DFT results

Formula & Symmetry & Case & Method & Remark & Result \\
\hline
zinc-blende AlAs & - & point defect V(As), charge +1 & r2SCAN & such values missed their lab check, which had only other elements & Al 2p core-electron binding energy shift ΔCEBE referenced to defect-free bulk (initial-state model, mean of 4 atoms at a distance of 2.4 Å from the defect centre) 0.81 eV \\
alpha-Al2O3 & - & Si(Al)–O(i) complex, charge -1 & r2SCAN & such values missed their lab check, which had only other elements & Al 2p binding energy shift relative to defect-free bulk in the initial-state approximation (single atom 1.5 Å from the defect centre) -0.17 eV; Al 2p binding energy shift relative to defect-free bulk in the initial-state approximation (single atom 2.0 Å from the defect centre) -0.19 eV; Al 2p binding energy shift relative to defect-free bulk in the initial-state approximation (single atom 2.1 Å from the defect centre) -0.13 eV; Al 2p binding energy shift relative to defect-free bulk in the initial-state approximation (single atom 2.3 Å from the defect centre) -0.20 eV; Al 2p binding energy shift relative to defect-free bulk in the initial-state approximation (single atom 2.7 Å from the defect centre) -0.33 eV; Al 2p binding energy shift relative to defect-free bulk in the initial-state approximation (single atom 4.2 Å from the defect centre) -0.23 eV \\
wurtzite AlN & P63mc & Sr on Al's site, charge -1 & r2SCAN & such values missed their lab check, which had only other elements & Al 2p binding energy shift relative to defect-free bulk in the initial-state approximation (single atom 3.1 Å from the defect centre) -0.50 eV; initial-state Al 2p core-level binding energy shift relative to the pristine crystal, averaged over 9 atoms at 3.2 Å from the defect center (lower value of 2 inequivalent site types at that distance) -0.65 eV; mean Al 2p BE shift vs. defect-free bulk in the initial-state approximation (2 atoms 3.2 Å from the defect centre, higher-valued of 2 groups at this distance) -0.52 eV \\